{"formula": "cubic ScRu₃C", "sg": "Pm3̄m, No. 221", "xc": "r2SCAN", "energy of formation [eV per atom]": -0.30}
{"formula": "YNb₀.₂₅Ta₀.₇₅O₄", "sg": "C2/c, No. 15", "case": "randomly mixed alloy", "xc": "r2SCAN", "energy of formation [eV per atom]": -3.54}
{"formula": "Sc₀.₅Y₀.₅Se", "sg": "Fm3̄m, No. 225", "case": "randomly mixed alloy", "xc": "r2SCAN", "energy of formation [eV per atom]": -1.89}
{"formula": "orthorhombic Ca₂LaRu", "sg": "Cmcm, No. 63", "xc": "r2SCAN+rVV10", "energy of formation [eV per atom]": -0.09}
{"formula": "Ag₀.₂₅Cu₁.₇₅CdGeS₄", "sg": "Pmn2₁, No. 31", "case": "randomly mixed alloy", "xc": "r2SCAN", "energy of formation [eV per atom]": -0.51}
{"formula": "Ga₀.₃₇₈Al₀.₆₂₂Sb", "sg": "F4̄3m, No. 216", "case": "randomly mixed alloy", "xc": "r2SCAN+rVV10", "energy of formation [eV per atom]": -0.22}
{"formula": "rhombohedral GaVO₂", "sg": "R3̄m, No. 166", "xc": "r2SCAN", "energy of formation [eV per atom]": -1.98}
{"formula": "Zr₀.₈₅₇W₀.₁₄₃S₂", "sg": "P3̄m1, No. 164", "case": "randomly mixed alloy", "xc": "r2SCAN+rVV10", "energy of formation [eV per atom]": -1.60}
{"formula": "triclinic Gd₂Mo₄O₁₅", "sg": "P1̄, No. 2", "xc": "r2SCAN", "energy of formation [eV per atom]": -2.58}
{"formula": "CaAl2Si2-type BaMg₂As₂", "xc": "r2SCAN+rVV10", "energy of formation [eV per atom]": -1.15}
{"formula": "rhombohedral Sc₃Ti₅N₈", "sg": "R3̄m, No. 166", "xc": "r2SCAN", "energy of formation [eV per atom]": -2.03}
{"formula": "W0.619Mo0.381S2", "sg": "P63/mmc", "case": "random alloy", "xc": "r2SCAN+rVV10", "energy of formation [eV per atom]": -0.95}